Relaxed structures from a DFT study of these cases:
- a 2-atom Co cluster on α-cristobalite SiO2(101) with 4.9 single silanols per nm²
- a single Co adatom on α-cristobalite SiO2(101) with 4.9 single silanols per nm²
- a 3-atom Co cluster on α-cristobalite SiO2(101) with 4.9 single silanols per nm²
- a 4-atom Co cluster on α-cristobalite SiO2(101) with 4.9 single silanols per nm²
- a 5-atom Co cluster on α-cristobalite SiO2(101) with 4.9 single silanols per nm²
- a 6-atom Co cluster on α-cristobalite SiO2(101) with 4.9 single silanols per nm²

They can include metastable forms and reference structures, such as a clean host or a free molecule. Learned potentials proposed many of the starting structures, and made any amorphous part.

A slab (CoH16O64Si32, net moment 3 μB), relaxed in r2SCAN+rVV10 with the first 40 atoms held:
113
Lattice="12.8567 0 0 -2.0524 12.6918 0 0 0 26.8" pbc="T T F"
H 7.08 2.814 2
H 3.353 5.987 2
H -0.375 9.16 2
H 8.755 12.333 2
H 1.73 0.184 2.474
H 10.859 3.357 2.474
H 7.132 6.53 2.474
H 3.405 9.703 2.474
O 5.86 1.102 3.332
O 2.133 4.275 3.332
O 11.262 7.448 3.332
O 7.535 10.621 3.332
Si 6.589 2.542 3.355
Si 2.862 5.715 3.355
Si -0.866 8.888 3.355
Si 8.264 12.061 3.355
Si 2.254 0.294 3.843
O 9.267 0.518 3.774
Si 11.383 3.467 3.843
O 5.539 3.691 3.774
Si 7.656 6.64 3.843
O 1.812 6.864 3.774
Si 3.929 9.813 3.843
O 10.941 10.037 3.774
O 0 2.816 3.898
O 9.129 5.989 3.898
O 5.402 9.162 3.898
O 1.675 12.335 3.898
Si 5.232 0.017 4.345
O 2.383 1.84 4.29
Si 1.505 3.19 4.345
O 11.512 5.013 4.29
Si 10.634 6.363 4.345
O 7.785 8.186 4.29
Si 6.907 9.536 4.345
O 4.058 11.359 4.29
O 7.806 2.578 4.414
O 4.078 5.75 4.414
O 0.351 8.923 4.414
O 9.48 12.096 4.414
Si 1.645 8.063 4.848
Si 9.106 1.72 4.856
O 10.409 2.675 4.864
Si 5.377 4.892 4.854
O 6.68 5.848 4.866
O 2.953 9.014 4.867
Si 10.782 11.239 4.852
O -0.774 12.195 4.865
O 5.264 0.648 5.83
O 1.541 3.833 5.822
O 10.66 7.011 5.822
O 6.913 10.16 5.834
O 1.394 7.473 6.329
O 8.922 1.162 6.361
O 5.185 4.326 6.355
O 10.607 10.663 6.353
O 0.122 2.129 7.221
O 9.243 5.305 7.215
Si 4.625 0.375 7.284
Si 0.887 3.555 7.265
Si 10.02 6.724 7.269
O 5.489 8.5 7.286
Si 6.276 9.915 7.296
O 1.821 11.632 7.253
O 3.585 1.563 7.632
O -0.151 4.74 7.618
O 8.984 7.905 7.651
O 5.281 11.125 7.668
Si 1.937 7.633 7.843
Si 9.422 1.353 7.893
Si 5.675 4.507 7.889
Si -1.733 10.86 7.877
O 3.404 6.972 7.955
O 10.899 0.739 8.101
O 7.157 3.907 8.095
O -0.265 10.241 8.101
O 2.096 9.188 8.246
O 9.538 2.915 8.3
O 5.778 6.063 8.318
Si 4.905 7.424 8.348
O -1.632 12.418 8.277
O 5.785 0.414 8.409
Si 12.443 1.105 8.366
O 2.051 3.576 8.388
Si 8.697 4.289 8.363
O 11.184 6.746 8.388
O 7.481 9.928 8.381
Si 1.289 10.581 8.374
Si 8.805 9.087 8.734
O 8.389 0.566 8.849
Si 3.364 2.707 8.759
O 4.646 3.692 8.835
Si -0.364 5.87 8.76
O 0.92 6.852 8.832
O 10.08 10.061 8.825
Si 5.059 12.264 8.807
O -0.206 1.807 9.823
O 8.878 5.032 9.808
O 5 8.172 9.781
O 1.504 11.23 9.849
H 0.677 1.72 10.206
O 3.004 2.03 10.194
H 9.754 4.956 10.21
O -0.719 5.167 10.182
O 8.563 8.387 10.219
H 2.394 11.161 10.22
H 8.604 7.418 10.259
O 4.715 11.618 10.25
H -0.353 4.292 10.351
H 3.479 1.234 10.45
H 5.008 7.688 10.61
H 5.363 11.032 10.68
Co 7.407 9.377 11.608

A slab (CoH16O64Si32, net moment 3 μB), relaxed in r2SCAN+rVV10 with the first 40 atoms held:
113
Lattice="12.8567 0 0 -2.0524 12.6918 0 0 0 26.8" pbc="T T F"
H 7.08 2.814 2
H 3.353 5.987 2
H -0.375 9.16 2
H 8.755 12.333 2
H 1.73 0.184 2.474
H 10.859 3.357 2.474
H 7.132 6.53 2.474
H 3.405 9.703 2.474
O 5.86 1.102 3.332
O 2.133 4.275 3.332
O 11.262 7.448 3.332
O 7.535 10.621 3.332
Si 6.589 2.542 3.355
Si 2.862 5.715 3.355
Si -0.866 8.888 3.355
Si 8.264 12.061 3.355
Si 2.254 0.294 3.843
O 9.267 0.518 3.774
Si 11.383 3.467 3.843
O 5.539 3.691 3.774
Si 7.656 6.64 3.843
O 1.812 6.864 3.774
Si 3.929 9.813 3.843
O 10.941 10.037 3.774
O 0 2.816 3.898
O 9.129 5.989 3.898
O 5.402 9.162 3.898
O 1.675 12.335 3.898
Si 5.232 0.017 4.345
O 2.383 1.84 4.29
Si 1.505 3.19 4.345
O 11.512 5.013 4.29
Si 10.634 6.363 4.345
O 7.785 8.186 4.29
Si 6.907 9.536 4.345
O 4.058 11.359 4.29
O 7.806 2.578 4.414
O 4.078 5.75 4.414
O 0.351 8.923 4.414
O 9.48 12.096 4.414
Si 9.108 1.72 4.848
O 10.407 2.678 4.863
Si 5.378 4.891 4.85
O 6.677 5.852 4.865
Si 1.65 8.064 4.851
O 2.954 9.019 4.865
Si 10.778 11.237 4.852
O -0.775 12.191 4.865
O 5.252 0.644 5.831
O 1.525 3.838 5.824
O 10.657 7.019 5.818
O 6.901 10.18 5.828
O 8.938 1.136 6.342
O 5.201 4.303 6.345
O 1.465 7.466 6.34
O 10.565 10.654 6.344
O 9.177 5.389 7.234
Si 4.595 0.439 7.289
O 0.113 2.177 7.27
Si 0.875 3.605 7.28
Si 9.982 6.791 7.26
O 5.461 8.585 7.326
Si 6.259 10 7.293
O 1.722 11.738 7.306
O 3.602 1.676 7.599
O -0.15 4.808 7.619
O 8.976 8.009 7.596
O 5.27 11.22 7.646
Si 9.447 1.389 7.859
Si 5.697 4.526 7.871
Si 1.942 7.698 7.87
Si 11.088 10.855 7.864
O -0.305 10.211 8.049
O 10.904 0.751 8.115
O 7.164 3.913 8.125
O 3.414 7.065 8.114
O 9.582 2.965 8.181
O 5.824 6.108 8.195
O 2.087 9.268 8.198
O -1.628 12.421 8.228
O 5.761 0.474 8.41
Si 12.454 1.107 8.381
O 2.043 3.647 8.4
Si 8.71 4.311 8.357
O 11.143 6.795 8.387
Si 4.952 7.448 8.351
O 7.445 10.012 8.392
Si 1.224 10.624 8.378
Si 8.752 9.129 8.745
O 8.383 0.667 8.833
Si 3.367 2.787 8.755
O 4.639 3.786 8.844
Si -0.387 5.945 8.751
O 0.889 6.936 8.829
O 10.044 10.094 8.845
Si 5.058 12.362 8.788
O 8.933 4.951 9.835
O -0.192 1.734 9.866
O 5.167 8.012 9.899
O 1.416 11.236 9.866
H 0.707 1.696 10.216
O 3.023 2.074 10.176
H 9.833 4.9 10.185
O -0.751 5.271 10.186
H 6.092 8.098 10.194
O 8.347 8.42 10.157
O 4.796 11.733 10.254
H 3.531 1.297 10.432
H 8.838 7.641 10.435
H -0.194 4.562 10.518
H 1.971 10.717 10.475
H 5.534 11.429 10.785
Co 3.74 8.727 11.196

A slab (CoH16O64Si32, net moment 3 μB), relaxed in r2SCAN+rVV10 with the first 40 atoms held:
113
Lattice="12.8567 0 0 -2.0524 12.6918 0 0 0 26.8" pbc="T T F"
H 7.08 2.814 2
H 3.353 5.987 2
H -0.375 9.16 2
H 8.755 12.333 2
H 1.73 0.184 2.474
H 10.859 3.357 2.474
H 7.132 6.53 2.474
H 3.405 9.703 2.474
O 5.86 1.102 3.332
O 2.133 4.275 3.332
O 11.262 7.448 3.332
O 7.535 10.621 3.332
Si 6.589 2.542 3.355
Si 2.862 5.715 3.355
Si -0.866 8.888 3.355
Si 8.264 12.061 3.355
Si 2.254 0.294 3.843
O 9.267 0.518 3.774
Si 11.383 3.467 3.843
O 5.539 3.691 3.774
Si 7.656 6.64 3.843
O 1.812 6.864 3.774
Si 3.929 9.813 3.843
O 10.941 10.037 3.774
O 0 2.816 3.898
O 9.129 5.989 3.898
O 5.402 9.162 3.898
O 1.675 12.335 3.898
Si 5.232 0.017 4.345
O 2.383 1.84 4.29
Si 1.505 3.19 4.345
O 11.512 5.013 4.29
Si 10.634 6.363 4.345
O 7.785 8.186 4.29
Si 6.907 9.536 4.345
O 4.058 11.359 4.29
O 7.806 2.578 4.414
O 4.078 5.75 4.414
O 0.351 8.923 4.414
O 9.48 12.096 4.414
Si 5.381 4.894 4.848
Si 1.651 8.064 4.85
Si 10.779 11.237 4.849
Si 9.102 1.718 4.853
O 10.408 2.67 4.864
O 6.679 5.853 4.861
O 2.95 9.025 4.864
O -0.774 12.192 4.866
O 5.216 0.664 5.825
O 1.529 3.803 5.838
O 10.661 7.007 5.824
O 6.939 10.191 5.817
O 8.879 1.142 6.346
O 5.214 4.315 6.342
O 1.472 7.483 6.347
O 10.591 10.64 6.34
O 5.455 8.553 7.218
Si 4.583 0.478 7.293
O 0.047 2.208 7.314
Si 0.881 3.596 7.301
O 9.255 5.325 7.255
Si 10.008 6.756 7.274
Si 6.261 9.954 7.255
O 1.735 11.749 7.321
O -0.112 4.835 7.607
O 8.976 7.953 7.613
O 5.252 11.167 7.589
O 3.583 1.682 7.667
Si 9.398 1.327 7.87
Si 5.712 4.567 7.864
Si 1.968 7.699 7.872
Si 11.057 10.858 7.872
O 10.864 0.68 8.035
O 7.172 3.931 8.116
O 3.437 7.091 8.122
O -0.322 10.24 8.122
O 5.855 6.142 8.191
O 2.089 9.281 8.21
O -1.661 12.425 8.226
O 9.539 2.888 8.256
Si 1.218 10.621 8.346
O 5.776 0.479 8.378
Si 12.388 1.098 8.375
O 2.033 3.616 8.431
Si 8.722 4.276 8.38
O 11.174 6.802 8.397
Si 4.983 7.487 8.351
O 7.419 9.949 8.385
Si 8.738 9.086 8.747
Si 5.018 12.281 8.743
Si 3.399 2.825 8.821
O 4.641 3.856 8.825
Si -0.355 5.95 8.756
O 0.912 6.956 8.844
O 10.014 10.081 8.829
O 8.366 0.551 8.851
O 5.203 8.154 9.821
O -0.279 1.722 9.861
O 8.944 4.939 9.85
O 1.411 11.204 9.896
O 4.6 11.549 10.139
H 9.838 4.87 10.211
O -0.701 5.248 10.182
H 6.099 8.093 10.178
O 8.38 8.392 10.175
H 2.331 11.355 10.181
O 3.346 2.224 10.311
H 8.835 7.578 10.411
H 5.027 10.714 10.358
H 0.116 1.124 10.521
H 2.701 1.532 10.549
H -0.171 4.493 10.457
Co -0.031 12.008 11.091

A slab (CoH16O64Si32, net moment 3 μB), relaxed in r2SCAN+rVV10 with the first 40 atoms held:
113
Lattice="12.8567 0 0 -2.0524 12.6918 0 0 0 26.8" pbc="T T F"
H 7.08 2.814 2
H 3.353 5.987 2
H -0.375 9.16 2
H 8.755 12.333 2
H 1.73 0.184 2.474
H 10.859 3.357 2.474
H 7.132 6.53 2.474
H 3.405 9.703 2.474
O 5.86 1.102 3.332
O 2.133 4.275 3.332
O 11.262 7.448 3.332
O 7.535 10.621 3.332
Si 6.589 2.542 3.355
Si 2.862 5.715 3.355
Si -0.866 8.888 3.355
Si 8.264 12.061 3.355
Si 2.254 0.294 3.843
O 9.267 0.518 3.774
Si 11.383 3.467 3.843
O 5.539 3.691 3.774
Si 7.656 6.64 3.843
O 1.812 6.864 3.774
Si 3.929 9.813 3.843
O 10.941 10.037 3.774
O 0 2.816 3.898
O 9.129 5.989 3.898
O 5.402 9.162 3.898
O 1.675 12.335 3.898
Si 5.232 0.017 4.345
O 2.383 1.84 4.29
Si 1.505 3.19 4.345
O 11.512 5.013 4.29
Si 10.634 6.363 4.345
O 7.785 8.186 4.29
Si 6.907 9.536 4.345
O 4.058 11.359 4.29
O 7.806 2.578 4.414
O 4.078 5.75 4.414
O 0.351 8.923 4.414
O 9.48 12.096 4.414
Si 1.644 8.063 4.847
Si 10.782 11.239 4.849
Si 9.106 1.721 4.856
O 10.408 2.675 4.862
Si 5.377 4.893 4.856
O 6.68 5.849 4.863
O 2.954 9.012 4.866
O -0.774 12.195 4.864
O 5.265 0.653 5.827
O 1.536 3.835 5.821
O 10.671 7.016 5.818
O 6.906 10.141 5.844
O 1.374 7.474 6.323
O 10.606 10.659 6.349
O 8.932 1.164 6.363
O 5.197 4.328 6.359
O 0.123 2.138 7.228
O 9.244 5.315 7.206
Si 4.63 0.386 7.283
Si 0.888 3.564 7.267
Si 10.027 6.728 7.258
Si 6.288 9.919 7.317
O 1.834 11.64 7.254
O 5.522 8.502 7.383
O 3.588 1.57 7.631
O -0.149 4.748 7.624
O 8.993 7.919 7.625
O 5.302 11.137 7.683
Si 1.94 7.63 7.829
Si 9.433 1.364 7.893
Si 5.681 4.518 7.896
O 3.402 6.961 7.894
Si -1.716 10.862 7.865
O 10.906 0.746 8.113
O 7.166 3.92 8.107
O -0.249 10.242 8.079
O 2.109 9.186 8.224
O 9.547 2.927 8.293
O 5.783 6.072 8.32
O -1.624 12.419 8.262
O 5.796 0.429 8.401
Si 12.454 1.107 8.37
O 2.056 3.585 8.384
Si 8.707 4.302 8.36
O 11.184 6.757 8.383
Si 4.87 7.409 8.399
O 7.51 9.953 8.392
Si 1.304 10.576 8.364
Si 8.832 9.094 8.711
Si 3.368 2.717 8.757
O 4.654 3.693 8.834
Si -0.362 5.886 8.759
O 0.923 6.862 8.828
O 10.108 10.058 8.826
Si 5.068 12.286 8.809
O 8.397 0.586 8.855
O -0.184 1.784 9.834
O 8.911 5.05 9.801
O 1.506 11.213 9.846
O 4.704 7.981 9.894
H 0.714 1.73 10.188
O 2.998 2.039 10.19
H 9.797 4.971 10.183
O -0.735 5.2 10.187
H 8.649 7.405 10.227
O 8.58 8.373 10.192
H 2.383 11.114 10.236
O 4.722 11.65 10.257
H -0.305 4.37 10.414
H 5.445 8.371 10.403
H 3.491 1.261 10.464
H 5.376 11.077 10.696
Co 7.296 9.304 11.469

A slab (CoH16O64Si32, net moment 3 μB), relaxed in PBEsol with the first 40 atoms held:
113
Lattice="12.8567 0 0 -2.0524 12.6918 0 0 0 26.8" pbc="T T F"
H 7.08 2.814 2
H 3.353 5.987 2
H -0.375 9.16 2
H 8.755 12.333 2
H 1.73 0.184 2.474
H 10.859 3.357 2.474
H 7.132 6.53 2.474
H 3.405 9.703 2.474
O 5.86 1.102 3.332
O 2.133 4.275 3.332
O 11.262 7.448 3.332
O 7.535 10.621 3.332
Si 6.589 2.542 3.355
Si 2.862 5.715 3.355
Si -0.866 8.888 3.355
Si 8.264 12.061 3.355
Si 2.254 0.294 3.843
O 9.267 0.518 3.774
Si 11.383 3.467 3.843
O 5.539 3.691 3.774
Si 7.656 6.64 3.843
O 1.812 6.864 3.774
Si 3.929 9.813 3.843
O 10.941 10.037 3.774
O 0 2.816 3.898
O 9.129 5.989 3.898
O 5.402 9.162 3.898
O 1.675 12.335 3.898
Si 5.232 0.017 4.345
O 2.383 1.84 4.29
Si 1.505 3.19 4.345
O 11.512 5.013 4.29
Si 10.634 6.363 4.345
O 7.785 8.186 4.29
Si 6.907 9.536 4.345
O 4.058 11.359 4.29
O 7.806 2.578 4.414
O 4.078 5.75 4.414
O 0.351 8.923 4.414
O 9.48 12.096 4.414
Si 9.104 1.716 4.871
O 10.415 2.67 4.881
Si 5.386 4.894 4.862
O 6.686 5.856 4.877
Si 1.654 8.062 4.864
O 2.955 9.026 4.88
Si 10.781 11.237 4.867
O -0.767 12.192 4.882
O 5.205 0.66 5.837
O 10.665 7.009 5.829
O 6.948 10.196 5.822
O 1.526 3.785 5.855
O 8.873 1.161 6.381
O 5.229 4.336 6.372
O 1.476 7.481 6.372
O 10.589 10.665 6.378
O 5.424 8.555 7.207
Si 4.566 0.481 7.313
O 0.044 2.17 7.344
Si 0.875 3.569 7.323
O 9.262 5.295 7.256
Si 10.004 6.74 7.278
Si 6.25 9.952 7.255
O 1.701 11.753 7.343
O -0.136 4.811 7.612
O 8.946 7.927 7.602
O 5.237 11.173 7.573
O 3.578 1.701 7.691
Si 9.367 1.33 7.926
Si 5.702 4.603 7.909
Si 1.949 7.696 7.915
Si 11.028 10.852 7.933
O 10.838 0.684 8.105
O 7.16 3.965 8.208
O 3.425 7.104 8.203
O -0.344 10.24 8.204
O 5.855 6.181 8.252
O 2.065 9.282 8.261
O 5.761 0.485 8.406
O 9.507 2.887 8.353
Si 8.722 4.303 8.441
O 11.168 6.812 8.409
Si 4.974 7.53 8.395
O 7.403 9.948 8.399
Si 1.203 10.634 8.398
O -1.699 12.41 8.357
Si 12.363 1.107 8.456
O 2.013 3.618 8.473
Si -0.378 5.922 8.773
Si 8.703 9.043 8.76
Si 4.988 12.254 8.763
O 8.338 0.528 8.904
Si 3.393 2.835 8.867
O 4.614 3.9 8.862
O 0.897 6.928 8.884
O 9.987 10.034 8.874
O 5.234 8.253 9.843
O 12.533 1.76 9.941
O 8.995 5.031 9.883
O 1.451 11.226 9.947
H 6.168 8.21 10.149
O 4.531 11.461 10.128
H 9.93 5 10.181
O -0.773 5.201 10.189
O 8.301 8.305 10.167
H 4.884 10.556 10.244
H 2.4 11.343 10.21
H 8.636 7.396 10.294
O 3.363 2.254 10.369
H -0.339 4.353 10.394
H 0.278 1.24 10.536
H 2.765 1.481 10.595
Co -0.008 12.16 10.941

A slab (CoH16O64Si32, net moment 3 μB), relaxed in rev-vdW-DF2 with the first 40 atoms held:
113
Lattice="12.8567 0 0 -2.0524 12.6918 0 0 0 26.8" pbc="T T F"
H 7.08 2.814 2
H 3.353 5.987 2
H -0.375 9.16 2
H 8.755 12.333 2
H 1.73 0.184 2.474
H 10.859 3.357 2.474
H 7.132 6.53 2.474
H 3.405 9.703 2.474
O 5.86 1.102 3.332
O 2.133 4.275 3.332
O 11.262 7.448 3.332
O 7.535 10.621 3.332
Si 6.589 2.542 3.355
Si 2.862 5.715 3.355
Si -0.866 8.888 3.355
Si 8.264 12.061 3.355
Si 2.254 0.294 3.843
O 9.267 0.518 3.774
Si 11.383 3.467 3.843
O 5.539 3.691 3.774
Si 7.656 6.64 3.843
O 1.812 6.864 3.774
Si 3.929 9.813 3.843
O 10.941 10.037 3.774
O 0 2.816 3.898
O 9.129 5.989 3.898
O 5.402 9.162 3.898
O 1.675 12.335 3.898
Si 5.232 0.017 4.345
O 2.383 1.84 4.29
Si 1.505 3.19 4.345
O 11.512 5.013 4.29
Si 10.634 6.363 4.345
O 7.785 8.186 4.29
Si 6.907 9.536 4.345
O 4.058 11.359 4.29
O 7.806 2.578 4.414
O 4.078 5.75 4.414
O 0.351 8.923 4.414
O 9.48 12.096 4.414
Si 9.102 1.714 4.873
O 10.416 2.67 4.892
Si 5.383 4.89 4.867
O 6.688 5.854 4.888
Si 1.652 8.06 4.869
O 2.957 9.026 4.891
Si 10.78 11.234 4.87
O -0.765 12.192 4.893
O 5.211 0.67 5.838
O 10.665 7.013 5.834
O 6.946 10.199 5.826
O 1.533 3.804 5.852
O 8.863 1.133 6.374
O 5.21 4.306 6.369
O 1.461 7.466 6.372
O 10.578 10.636 6.371
O 5.458 8.531 7.225
Si 4.578 0.473 7.317
O 0.062 2.169 7.331
Si 0.88 3.58 7.321
O 9.272 5.291 7.268
Si 10.008 6.744 7.289
Si 6.258 9.948 7.269
O 1.74 11.727 7.343
O -0.144 4.811 7.625
O 8.946 7.93 7.626
O 5.227 11.156 7.599
O 3.56 1.673 7.704
Si 9.401 1.297 7.907
Si 5.724 4.551 7.899
Si 1.975 7.667 7.907
Si 11.061 10.828 7.915
O 10.872 0.627 8.046
O 7.184 3.888 8.148
O 3.45 7.039 8.144
O -0.313 10.19 8.149
O 5.899 6.132 8.239
O 9.57 2.861 8.317
O 2.121 9.254 8.258
O -1.633 12.395 8.312
O 5.779 0.496 8.411
Si 12.392 1.072 8.418
Si 8.739 4.255 8.421
O 11.173 6.815 8.426
Si 4.996 7.472 8.383
O 7.416 9.959 8.415
Si 1.231 10.596 8.386
O 2.023 3.625 8.474
Si -0.368 5.927 8.792
Si 8.721 9.059 8.782
Si 5.005 12.261 8.779
O 8.374 0.517 8.907
Si 3.392 2.82 8.873
O 4.643 3.855 8.874
O 0.921 6.92 8.895
O 10.018 10.041 8.883
O 12.541 1.72 9.912
O 8.954 4.948 9.892
O 5.201 8.166 9.857
O 1.417 11.185 9.947
H 9.864 4.891 10.247
O -0.743 5.213 10.22
H 6.11 8.112 10.215
O 8.335 8.345 10.208
H 2.352 11.308 10.237
O 4.561 11.503 10.171
H 4.951 10.628 10.346
O 3.344 2.234 10.379
H 8.733 7.477 10.398
H -0.252 4.411 10.469
H 0.143 1.147 10.57
H 2.729 1.496 10.621
Co -0.024 12.037 11.168

A slab (Co2H16O64Si32, net moment 4 μB), relaxed in r2SCAN+rVV10 with the first 40 atoms held:
114
Lattice="12.8567 0 0 -2.0524 12.6918 0 0 0 26.8" pbc="T T F"
H 7.08 2.814 2
H 3.353 5.987 2
H -0.375 9.16 2
H 8.755 12.333 2
H 1.73 0.184 2.474
H 10.859 3.357 2.474
H 7.132 6.53 2.474
H 3.405 9.703 2.474
O 5.86 1.102 3.332
O 2.133 4.275 3.332
O 11.262 7.448 3.332
O 7.535 10.621 3.332
Si 6.589 2.542 3.355
Si 2.862 5.715 3.355
Si -0.866 8.888 3.355
Si 8.264 12.061 3.355
Si 2.254 0.294 3.843
O 9.267 0.518 3.774
Si 11.383 3.467 3.843
O 5.539 3.691 3.774
Si 7.656 6.64 3.843
O 1.812 6.864 3.774
Si 3.929 9.813 3.843
O 10.941 10.037 3.774
O 0 2.816 3.898
O 9.129 5.989 3.898
O 5.402 9.162 3.898
O 1.675 12.335 3.898
Si 5.232 0.017 4.345
O 2.383 1.84 4.29
Si 1.505 3.19 4.345
O 11.512 5.013 4.29
Si 10.634 6.363 4.345
O 7.785 8.186 4.29
Si 6.907 9.536 4.345
O 4.058 11.359 4.29
O 7.806 2.578 4.414
O 4.078 5.75 4.414
O 0.351 8.923 4.414
O 9.48 12.096 4.414
Si 10.781 11.239 4.847
Si 9.105 1.718 4.854
O 10.406 2.676 4.865
Si 5.377 4.893 4.857
O 6.682 5.845 4.863
Si 1.647 8.064 4.851
O 2.952 9.017 4.864
O -0.775 12.196 4.863
O 5.251 0.653 5.828
O 1.527 3.834 5.822
O 10.641 7.008 5.823
O 6.947 10.164 5.83
O 1.412 7.488 6.341
O 10.601 10.657 6.342
O 8.918 1.148 6.356
O 5.196 4.331 6.362
O 0.045 2.191 7.234
O 5.451 8.523 7.227
Si 4.593 0.411 7.278
Si 0.849 3.596 7.261
O 9.204 5.35 7.261
Si 9.988 6.772 7.272
Si 6.26 9.921 7.266
O 1.756 11.686 7.259
O 3.581 1.623 7.618
O -0.161 4.81 7.593
O 8.967 7.97 7.627
O 5.26 11.148 7.576
Si 9.388 1.341 7.896
Si 5.645 4.557 7.904
Si 1.929 7.681 7.864
Si 11.088 10.895 7.868
O 3.395 7.043 8.029
O 10.865 0.746 8.144
O -0.31 10.266 8.132
O 7.121 3.942 8.159
O 2.063 9.245 8.243
O -1.647 12.463 8.219
O 9.494 2.913 8.273
O 5.766 6.119 8.281
O 5.757 0.425 8.403
Si 12.413 1.135 8.369
O 2.004 3.602 8.392
Si 8.67 4.289 8.36
O 11.155 6.796 8.386
Si 4.913 7.493 8.37
O 7.415 9.933 8.408
Si 1.241 10.627 8.382
Si -0.388 5.928 8.745
Si 8.769 9.121 8.743
O 8.34 0.556 8.844
Si 3.333 2.754 8.754
O 4.597 3.758 8.84
O 0.892 6.907 8.841
O 10.012 10.146 8.816
Si 5.022 12.24 8.751
O -0.211 1.794 9.839
O 5.06 8.258 9.786
O 8.941 4.963 9.851
O 1.461 11.279 9.856
H 9.87 4.972 10.145
O 4.697 11.476 10.148
H 0.695 1.752 10.176
O 2.968 2.055 10.178
O -0.786 5.208 10.152
O 8.636 8.326 10.171
H 4.988 10.557 10.231
H 2.358 11.221 10.211
H 3.449 1.263 10.434
H -0.323 4.401 10.4
H 5.545 7.784 10.534
Co 7.807 6.383 10.838
H 8.35 8.794 10.965
Co 6.301 6.75 12.332

A slab (Co2H16O64Si32, net moment 4 μB), relaxed in r2SCAN+rVV10 with the first 40 atoms held:
114
Lattice="12.8567 0 0 -2.0524 12.6918 0 0 0 26.8" pbc="T T F"
H 7.08 2.814 2
H 3.353 5.987 2
H -0.375 9.16 2
H 8.755 12.333 2
H 1.73 0.184 2.474
H 10.859 3.357 2.474
H 7.132 6.53 2.474
H 3.405 9.703 2.474
O 5.86 1.102 3.332
O 2.133 4.275 3.332
O 11.262 7.448 3.332
O 7.535 10.621 3.332
Si 6.589 2.542 3.355
Si 2.862 5.715 3.355
Si -0.866 8.888 3.355
Si 8.264 12.061 3.355
Si 2.254 0.294 3.843
O 9.267 0.518 3.774
Si 11.383 3.467 3.843
O 5.539 3.691 3.774
Si 7.656 6.64 3.843
O 1.812 6.864 3.774
Si 3.929 9.813 3.843
O 10.941 10.037 3.774
O 0 2.816 3.898
O 9.129 5.989 3.898
O 5.402 9.162 3.898
O 1.675 12.335 3.898
Si 5.232 0.017 4.345
O 2.383 1.84 4.29
Si 1.505 3.19 4.345
O 11.512 5.013 4.29
Si 10.634 6.363 4.345
O 7.785 8.186 4.29
Si 6.907 9.536 4.345
O 4.058 11.359 4.29
O 7.806 2.578 4.414
O 4.078 5.75 4.414
O 0.351 8.923 4.414
O 9.48 12.096 4.414
Si 1.654 8.066 4.848
Si 10.78 11.236 4.85
Si 9.104 1.721 4.853
O 10.411 2.67 4.866
Si 5.374 4.891 4.853
O 6.68 5.842 4.865
O 2.953 9.025 4.862
O -0.778 12.197 4.865
O 5.266 0.665 5.82
O 1.487 3.837 5.826
O 10.67 6.979 5.835
O 6.935 10.177 5.825
O 5.141 4.313 6.343
O 1.486 7.486 6.341
O 10.593 10.641 6.341
O 8.913 1.168 6.362
O 5.529 8.475 7.239
O 1.727 11.705 7.209
Si 4.587 0.414 7.255
O 0.076 2.202 7.301
Si 0.858 3.632 7.295
O 9.213 5.321 7.259
Si 10.014 6.731 7.288
Si 6.284 9.907 7.272
O 3.576 1.625 7.59
O 8.996 7.95 7.598
O 5.249 11.1 7.615
O -0.149 4.823 7.687
Si 9.369 1.35 7.904
Si 5.668 4.486 7.866
Si 1.98 7.725 7.865
Si 11.084 10.836 7.87
O 7.139 3.843 8.005
O 10.853 0.733 8.13
O 3.443 7.092 8.116
O -0.296 10.244 8.112
O 2.122 9.3 8.204
O -1.661 12.418 8.214
Si 12.404 1.083 8.328
O 9.503 2.901 8.345
O 5.806 6.045 8.263
Si 1.248 10.646 8.346
O 5.743 0.405 8.387
O 2.054 3.632 8.377
Si 8.65 4.287 8.378
O 11.157 6.762 8.427
Si 4.994 7.437 8.374
O 7.451 9.94 8.393
Si 3.347 2.74 8.743
O 8.333 0.534 8.835
O 4.644 3.7 8.847
Si -0.335 5.976 8.834
O 0.909 7.006 8.819
Si 8.767 9.065 8.75
O 10.037 10.07 8.833
Si 5.007 12.229 8.752
O 8.779 5.036 9.807
O 5.22 8.116 9.837
O 1.459 11.324 9.813
O -0.253 1.676 9.872
O 2.929 2.007 10.14
H 0.664 1.821 10.168
H 6.118 8.055 10.19
O 8.428 8.341 10.167
H 2.353 11.261 10.175
O 4.651 11.524 10.175
H 3.343 1.161 10.343
O -0.382 5.403 10.332
H 8.827 7.477 10.325
H 5.06 10.674 10.368
H 9.155 4.506 10.561
H 11.81 4.743 10.619
Co 11.136 2.547 10.923
Co 9.955 3.564 12.424
